r2SCAN gives the barium zirconium lead oxide Ba2ZrPbO6 (P4/mmm, no. 123) a mean electron effective mass of 0.22 electron masses.